TiCu<sub>8</sub> (space group I4/mmm, #139), Mn-for-Cu substitution (next to 10 Cu and 2 Ti), 1 out of 24 / r2SCAN (remark: doubtful) / total magnetic moment per cell: 0.640 μ_B
RbBe<sub>4</sub>As<sub>3</sub> (space group P4/mmm, #123), neutral As-site vacancy (4-fold site), 32 atoms/cell / LDA (remark: doubtful: the moment doesn't fit the electron count, so bands are partly filled on this k-mesh) / total magnetic moment per cell: 0.771 μ_B / highest spin moment of any atom: 0.020 μ_B
La<sub>2</sub>ZnCrO<sub>6</sub> (space group R-3, #148), Sb-for-Zn substitution, 1 out of 4 / r2SCAN / total magnetic moment per cell: 11 μ_B / highest spin moment of any atom: 2.332 μ_B
CaSc<sub>4</sub>NiO<sub>8</sub> (space group R3m, #160), N-for-O substitution (next to 1 Ni and 3 Sc), 1 out of 16 / vdW-DF-cx / total magnetic moment per cell: 3 μ_B / highest spin moment of any atom: 1.504 μ_B
NaPbIrH<sub>6</sub> (space group F-43m, #216), Sb-for-Pb substitution, 1 out of 4 / LDA / total magnetic moment per cell: 0.926 μ_B / highest spin moment of any atom: 0.371 μ_B
Cs<sub>3</sub>RbTe<sub>2</sub> (space group P-4m2, #115), neutral Cs-site vacancy (site 1 of 3), 24 atoms/cell / vdW-DF-C09 (remark: doubtful: the moment doesn't fit the electron count, so bands are partly filled on this k-mesh) / total magnetic moment per cell: 0.888 μ_B / highest spin moment of any atom: 0.126 μ_B
BiAlO<sub>3</sub> (space group P4mm, #99), Ge-for-Bi substitution, 1 out of 8 / r2SCAN / total magnetic moment per cell: 1 μ_B / highest spin moment of any atom: 0.216 μ_B
Cs<sub>2</sub>SnCl<sub>3</sub>Br (space group I4mm, #107), Sb-for-Sn substitution, 1 out of 5 / r2SCAN+D3(BJ) / total magnetic moment per cell: 1 μ_B / highest spin moment of any atom: 0.369 μ_B
LiTiP2O7 (space group P21), Si substituting for P (site 2 of 2), 1 in 8 / r2SCAN / total magnetic moment per cell: 3 μ_B / highest spin moment of any atom: 0.691 μ_B
zinc telluride (ZnTe) (space group F-43m, #216), vanadium-for-Zn substitution, 1 out of 16 / r2SCAN+rVV10 / total magnetic moment per cell: 3 μ_B / highest spin moment of any atom: 2.664 μ_B
Mg<sub>3</sub>Ga<sub>2</sub>SnO<sub>8</sub> (space group Cm, #8), neutral Ga-site vacancy (site 2 of 2), 28 atoms/cell / PBEsol / total magnetic moment per cell: 3 μ_B / highest spin moment of any atom: 0.569 μ_B
MnBiVO<sub>5</sub> (space group P1, #1), Ag-for-Mn substitution, 1 out of 4 / mTASK / total magnetic moment per cell: 4 μ_B / highest spin moment of any atom: 4.656 μ_B
SnSi<sub>15</sub> (space group Cm, #8), neutral Si-site vacancy (site 11 of 15), 48 atoms/cell / r2SCAN (remark: doubtful: the moment doesn't fit the electron count, so bands are partly filled on this k-mesh) / total magnetic moment per cell: 0.625 μ_B / highest spin moment of any atom: 0.142 μ_B
Ga<sub>7</sub>AlTe<sub>3</sub>Se<sub>5</sub> (space group P3m1, #156), Br-for-Se substitution (site 2 of 5), 1 out of 15 / rVV10 (remark: doubtful) / total magnetic moment per cell: 0.405 μ_B / highest spin moment of any atom: 0.032 μ_B
NaScPb<sub>2</sub>O<sub>6</sub> (space group R3, #146), In-for-Pb substitution (site 1 of 2), 1 out of 6 / LDA / total magnetic moment per cell: 1 μ_B / highest spin moment of any atom: 0.235 μ_B
FeIn2Se4 (space group I-4), Bi substituting for Fe, 1 in 5 / AM05 / total magnetic moment per cell: 15 μ_B / highest spin moment of any atom: 3.361 μ_B
orthorhombic Ca<sub>3</sub>Mn<sub>2</sub>O<sub>7</sub> (space group Cmc2<sub>1</sub>, #36), Cl-for-O substitution (site 3 of 4), 1 out of 28 / r2SCAN (remark: not the ground state) / total magnetic moment per cell: 25 μ_B / highest spin moment of any atom: 2.815 μ_B
Li2PdBr6 (space group P-31m), neutral Li interstitial, 27-atom cell / r2SCAN / total magnetic moment per cell: 1 μ_B / highest spin moment of any atom: 0.174 μ_B
MgFePO5 (space group P1), neutral Fe vacancy, 32-atom cell / r2SCAN / total magnetic moment per cell: 4 μ_B / highest spin moment of any atom: 3.128 μ_B
Sc<sub>4</sub>HfTiO<sub>10</sub> (space group Cm, #8), Hg-for-Sc substitution (site 1 of 4), 1 out of 12 / LDA / total magnetic moment per cell: 1 μ_B / highest spin moment of any atom: 0.224 μ_B
Ca2FeIrO6 (space group C2/m), Sn substituting for Ir, 1 in 4 / HSE06 (remark: not the ground state; doubtful) / total magnetic moment per cell: 13 μ_B / highest spin moment of any atom: 4.184 μ_B
ScVP<sub>2</sub>O<sub>8</sub> (space group C2/m, #12), neutral O-site vacancy (site 2 of 3), 36 atoms/cell / PBEsol / total magnetic moment per cell: 6 μ_B / highest spin moment of any atom: 1.567 μ_B
Cu2MnSiSe4 (space group Pmn21), Bi substituting for Si, 1 in 4 / r2SCAN / total magnetic moment per cell: 19 μ_B / highest spin moment of any atom: 4.393 μ_B
MoSeTe (space group Imm2, #44), Bi-for-Se substitution (site 2 of 2), 1 out of 8 / r2SCAN (remark: doubtful: the moment doesn't fit the electron count, so bands are partly filled on this k-mesh) / total magnetic moment per cell: 0.875 μ_B / highest spin moment of any atom: 0.178 μ_B
manganese(II) fluorosulfate (MnS<sub>2</sub>O<sub>6</sub>F<sub>2</sub>) (space group P-3, #147), neutral Cu in an interstitial position, 33 atoms/cell / rVV10 / total magnetic moment per cell: 14 μ_B / highest spin moment of any atom: 4.256 μ_B
Ba<sub>2</sub>SiO<sub>2</sub>S<sub>2</sub> (space group P2<sub>1</sub>/m, #11), As-for-S substitution (5-fold site), 1 out of 8 / PBEsol / total magnetic moment per cell: 1 μ_B / highest spin moment of any atom: 0.336 μ_B
Ag2Cr3TaS8 (space group R-3m), neutral Ag-on-S antisite (next to 1 Ag and 3 Cr), 28-atom cell / HISS / total magnetic moment per cell: 17 μ_B / highest spin moment of any atom: 2.975 μ_B
FrNbOBr<sub>4</sub> (space group C2, #5), neutral Fr-site vacancy, 35 atoms/cell / PBEsol / total magnetic moment per cell: 1 μ_B / highest spin moment of any atom: 0.385 μ_B
Rb2Ag2HfS4 (space group C222), Sb substituting for Hf, 1 in 4 / r2SCAN+D3(BJ)-ATM / total magnetic moment per cell: 1 μ_B / highest spin moment of any atom: 0.161 μ_B
K<sub>4</sub>RuN<sub>6</sub>O<sub>12</sub> (space group R-3, #148), neutral N-site vacancy, 46 atoms/cell / PBEsol / total magnetic moment per cell: 1 μ_B / highest spin moment of any atom: 0.301 μ_B
Pd<sub>7</sub>Au (space group Fm-3m, #225), Ni-for-Pd substitution (next to 2 Au and 10 Pd), 1 out of 28 / rev-vdW-DF2 (remark: doubtful) / total magnetic moment per cell: 5.402 μ_B
beta-GaS (space group P63/mmc), Pb substituting for S, 1 in 16 / DD-RSH-CAM (remark: doubtful) / total magnetic moment per cell: 0.500 μ_B / highest spin moment of any atom: 0.125 μ_B